First-principles data

formula, symmetry, functional, remark, highest phonon wavenumber at q = 0 (without LO–TO splitting) [cm^-1]
monoclinic CsGaTe₂, C2, r2SCAN meta-GGA, without LO-TO splitting, 240